Simulation summary

Task: estimate the r²SCAN result for wurtzite ZnO with Sr on 8.33% of the cation sites (stress-free, one quasi-random Zn44Sr4O48 cell) (remark: not checked against measurements).
Answer: thickness coupling coefficient kt² 9.2 %